Calculated properties

r2SCAN+rVV10 gives Li₁₀Pd₃Si₂ in Cm a heat of formation of -0.35 eV atom⁻¹.

r2SCAN predicts that Ga₃HfNi₄ in P4/mmm has a heat of formation of -0.43 eV atom⁻¹.